Simulation summary

1. an isolated pair of neutral Fe and Hg atoms, lowest electronic state found, relative to the separate atoms: scalar-relativistic r2SCAN (remark: not checked against measurements) interaction potential at an internuclear distance of 0.8 Å 446.9 eV, interaction potential at an internuclear distance of 0.9 Å 272.2 eV, interaction potential at an internuclear distance of 1 Å 172.4 eV, interaction potential at an internuclear distance of 1.1 Å 111.5 eV, interaction potential at an internuclear distance of 1.2 Å 73.26 eV, interaction potential at an internuclear distance of 1.3 Å 48.84 eV